DFT results

According to LDA, the (11-20) surface of MgCd2STe2 (space group P3m1) (11.0-Å-thick slab) has a valence band maximum below the vacuum level of 5.71 eV.
At the PBEsol level, the (110) surface of NaAlSe2 (space group I-42d) (9.4-Å-thick slab) (remark: doubtful: this method may have relaxed the cell to another structure than the given one) shows a valence band maximum below the vacuum level of 5.47 eV.
According to mBEEF, a nanosheet of PtSSe (remark: doubtful) has a valence band maximum below the vacuum level of 6.84 eV.
At the mBEEF level, neutral S on the Se site (site 2 of 2) in a sheet of Zr3S2Se4 (calculated in a cell of 27 atoms) shows a valence band maximum below the vacuum level of 6.45 eV.
According to PBEsol, the (001) surface of CuBiO3 (space group P21/c) (12.6-Å-thick slab) has a valence band maximum below the vacuum level of 5.38 eV.
At the sX-LDA level, the (010) surface of Al2Te3 (space group Cc) (6.3-Å-thick slab) shows a valence band maximum below the vacuum level of 5.70 eV.
According to LDA, the (110) surface of Ag2O3 (space group Fdd2) (12.1-Å-thick slab) has a valence band maximum below the vacuum level of 6.60 eV.
At the r2SCAN+D3(BJ) level, the (100) surface of MgZn2S2Se (space group Imm2) (5.8-Å-thick slab) shows a valence band maximum below the vacuum level of 6.00 eV.
According to HISS, the (010) surface of SnGeSeTe (space group Cc) (12.6-Å-thick slab) has a valence band maximum below the vacuum level of 5.05 eV.
At the r2SCAN level, the (001) surface of CoPTe (space group P213) (8.6-Å-thick slab) shows a valence band maximum below the vacuum level of 4.91 eV.
At the r2SCAN+D3(BJ) level, a nanosheet of Ga6Te5Se (space group Cm) (1 monolayer) (remark: doubtful) shows a valence band maximum below the vacuum level of 5.25 eV.
At the r2SCAN level, the (001) surface of CaSnF6 (space group Fm-3m) (8.4-Å-thick slab) shows a valence band maximum below the vacuum level of 9.97 eV.
According to r2SCAN, the (001) surface of BaNCOI (space group Pnma) (11.8-Å-thick slab) has a valence band maximum below the vacuum level of 5.94 eV.
At the LDA level, the (010) surface of MgPb3S3Se (space group Cm) (4.1-Å-thick slab) shows a valence band maximum below the vacuum level of 5.22 eV.
According to PBEsol, the (010) surface of Pb5HgTe6 (space group C2/m) (20.3-Å-thick slab) has a valence band maximum below the vacuum level of 4.50 eV.
According to HSE06, the (100) surface of Pb2SnSe3 (space group Cmmm) (9.1-Å-thick slab) has a valence band maximum below the vacuum level of 4.34 eV.
According to PBEsol, the (100) surface of ordered Si0.5Ge0.5 (space group Pmma) (7.8 Å layer with hydrogen surface passivation) has a valence band maximum below the vacuum level of 4.50 eV.
At the rVV10 level, a sheet of Sn2S3Se (space group P-1) (2 layers) shows a valence band maximum below the vacuum level of 6.57 eV.
At the HSE06 level, the (11-20) surface of KCd2Zn2As3 (space group R-3m) (4.2-Å-thick slab) shows a valence band maximum below the vacuum level of 4.41 eV.
According to TM, the (001) surface of In2S2Se (space group C2/c) (11.9-Å-thick slab) has a valence band maximum below the vacuum level of 6.39 eV.
At the EV93 level, a nanosheet of BeTlSbCl6 (space group P3) (1 monolayer) (remark: doubtful) shows a valence band maximum below the vacuum level of 4.39 eV.
At the LDA level, the (100) surface of Ag3PSe4 (space group Pmn21) (3.9-Å-thick slab) shows a valence band maximum below the vacuum level of 5.52 eV.
According to LAK, the (010) surface of Sn2GeSi (space group P21/m) (8.6 Å film, hydrogen-capped) has a valence band maximum below the vacuum level of 4.73 eV.
At the optB86b-vdW level, the (11-20) surface of W2TiSiC4 (space group P3m1) (8.0-Å-thick slab) shows a valence band maximum below the vacuum level of 4.67 eV.